According to LDA, La2Zn3InAl4 (Amm2) has a formation enthalpy of -0.46 eV atom⁻¹.
According to LDA, PtGeSe (Pca2_1) (remark: doubtful: it includes the strain energy of another functional's geometry) has a formation enthalpy of -0.60 eV atom⁻¹.
According to r²SCAN, ordered Cd0.25Hg0.25Zn0.5S (I-42m) has a formation enthalpy of -0.74 eV atom⁻¹.
According to r²SCAN, CaRhSi5 (P4/mmm) has a formation enthalpy of -0.09 eV atom⁻¹.